Relaxed structures from a DFT study of the aqueous cleavage of the Hf-O bond of Hf(OH)3-OHf(OH)3 (a cluster model of HfO2) by OH⁻; 6 further explicit waters, hydrolysis

They can include metastable forms and fragments. Learned potentials proposed many of the starting structures.

The reactants' complex (19 H, 2 Hf and 14 O atoms, charge -1, singlet), relaxed in B3LYP-D4 in a continuum of water:
35
pbc="F F F"
O 1.468 2.038 -3.097
Hf 1.294 0.732 -1.575
O 2.938 -0.442 -1.314
O 2.015 2.061 -0.136
O -0.444 0.615 -0.379
Hf -0.829 0.057 1.754
O 1.161 0.526 2.038
O -2.7 -0.406 0.912
O -1.12 -0.847 3.545
O 2.562 -1.634 1.184
O -0.862 -2.618 -1.495
O -3.426 -1.612 -1.319
O -0.146 -2.002 0.994
O -1.418 1.933 2.344
O 0.381 -0.638 -2.835
O 0.195 3.802 1.038
H 1.888 2.896 -2.943
H 3.093 -1.147 -1.96
H 2.926 2.386 -0.118
H 1.571 1.143 1.394
H -3.422 -0.533 1.545
H -1.071 -1.8 3.698
H 2.165 -0.834 1.622
H -0.386 -1.929 -2.033
H -1.804 -2.324 -1.512
H -1.259 0.5 -0.892
H -3.183 -1.109 -0.483
H -3.594 -0.932 -1.987
H 0.844 -2.055 1.006
H -2.348 2.188 2.267
H 2.777 -1.295 0.283
H 0.692 -0.862 -3.722
H -0.421 -2.25 0.06
H -0.396 3.173 1.513
H 0.859 3.219 0.6

The products' complex (19 H, 2 Hf and 14 O atoms, charge -1, singlet), relaxed in B3LYP-D4 in a continuum of water:
35
pbc="F F F"
O 0.673 1.28 -1.756
Hf -0.95 2.57 -0.854
O 0.194 2.29 0.892
O -0.058 4.35 -1.247
O -2.644 3.33 -0.025
Hf 1.438 -1.706 0.705
O 0.289 -2.959 1.959
O 2.311 -0.029 -0.204
O 2.155 -3.063 -0.649
O -0.18 -0.959 -3.032
O -1.611 -1.448 3.041
O 0.524 -0.043 1.986
O -0.388 -1.576 -0.436
O 3.028 -1.954 1.971
O -1.801 0.555 -0.186
O -1.737 2.349 -2.734
H 1.319 0.807 -1.134
H 1.059 2.718 0.949
H 0.453 4.843 -0.591
H 0.75 -3.429 2.667
H 2.694 0.657 0.362
H 1.649 -3.273 -1.446
H 0.546 -1.46 -3.434
H -0.983 -2.122 2.644
H -0.246 -1.298 -2.094
H -3.327 2.806 0.414
H -2.373 -1.429 2.444
H -0.318 -0.317 2.416
H 0.375 0.869 1.562
H 3.054 -2.5 2.768
H -1.338 1.863 -3.467
H -2.695 0.344 -0.492
H -0.985 -2.333 -0.348
H -1.247 -0.303 -0.275
H 0.371 0.568 -2.376

The reactants' complex (19 H, 2 Hf and 14 O atoms, charge -1, singlet), relaxed in B3LYP-D4 in a continuum of water:
35
pbc="F F F"
O 2.229 2.066 -2.325
Hf 1.17 0.56 -1.458
O 2.465 -0.978 -1.814
O 1.953 1.095 0.454
O -0.083 -0.7 -0.17
Hf -1.548 -0.47 1.421
O -0.142 1.293 1.98
O -2.687 0.222 2.959
O -2.743 -2.022 0.9
O -2.647 -0.104 -2.565
O 1.857 -2.9 0.018
O -0.487 2.082 -1.115
O -0.28 -1.623 2.6
O -2.422 0.899 0.036
O 0.045 0.156 -3.163
O 2.347 -1.103 2.143
H 2.761 2.716 -1.847
H 2.747 -1.243 -2.701
H 2.603 1.808 0.517
H 0.706 1.298 1.419
H -2.47 0.981 3.516
H -3.431 -1.937 0.226
H -1.694 -0.028 -2.818
H 0.363 -1.568 -0.087
H 2.159 -2.317 -0.722
H -0.531 2.176 1.891
H -0.795 2.535 -1.915
H -1.318 1.685 -0.659
H 2.295 -0.31 1.56
H -3.134 1.474 0.35
H -2.662 0.222 -1.636
H 0.32 -0.567 -3.744
H 1.4 -1.273 2.391
H -0.482 -1.728 3.54
H 2.134 -2.396 0.816
